Computed values

Crystal & Space group & Method & Shear modulus (VRH average) [GPa] & Aggregate Young's modulus Y (VRH) [GPa] & C11 [GPa] & C12 [GPa] & C13 [GPa] \\
\hline
ordered In$_{0.5}$Al$_{0.5}$Sb & No. 156 & PBE & 23.08 & 58.53 & 75.60 & 28.93 & 20.20 \\